Calculated properties

α-cristobalite SiO2(101) with 4.9 single silanols per nm², band of the torsion of OH bonded to Si (the higher in wavenumber of 2 such; one mode per cell) at the reacting site after the step Hf-O-H* + GaMe3 → Hf-O-GaMe2* + CH4 (earlier: HfCl4 binds at O-H and loses Cl as HCl, then H2O replaces the grafted group's Cl with OH, releasing HCl (three times)), 1.6 nm² cell
functional: rev-vdW-DF2
remark: such values missed their lab check in r2SCAN+rVV10; the product may have lower forms
ω_harm: 885 cm-1

β-Si3N4(0001) with 6.0 NH2 and 6.0 NH per nm², band of the twist of NH2 bonded to Hf and Si (mixed with the wag of NH2 bonded to Hf and Si; the higher in wavenumber of 2 such; one mode per cell) at the reacting site before the step N-HfCl2(NH2)* + NH3 → N-HfCl(NH2)2* + HCl (earlier: HfCl4 binds at N-H and loses Cl as HCl, then NH3 replaces the grafted group's Cl with NH2, releasing HCl), 1.5 nm² cell
functional: rev-vdW-DF2
remark: such values missed their lab check in r2SCAN+rVV10
ω_harm: 1078 cm-1

HfO2 (space group Pca21), Ti on Hf's site next to interstitial H, charge -2, C1 symmetry, local vibrational mode: the 2nd highest of 3
functional: RPBE at r2SCAN's lattice
harmonic vibrational wavenumber: 1374 cm-1

adsorbate-free Ru(0001), band of the umbrella of CH3 bonded to N (mixed with the antisymmetric deformation of CH3 bonded to N; 2 modes per cell) at the reacting site before the step NMe2* → MeN=CH2* + H* (earlier: NMe2 is adsorbed alone), cell area 1.0 nm²
functional: rev-vdW-DF2
remark: such values missed their lab check in r2SCAN+rVV10
intensity-weighted mean harmonic frequency: 1406 cm-1